DFT results

HSE06 gives triclinic Ge$_{4}$S$_{7}$O in No. 1 a conduction-band effective mass of 0.92 m_e. SevenNet-0 (machine-learned potential) predicts that trigonal AlAgSeS in No. 156 has an E$_{form}$ of -0.60 eV/atom. PET-OMAD-S (machine-learned potential) gives monoclinic Sc$_{2}$PbGe in No. 6 an atomic volume of 21.6 Å^3/atom. MS-PBEl gives cubic ordered Hf$_{0.75}$Ti$_{0.25}$C in No. 221 an E$_{form}$ of -0.93 eV/atom.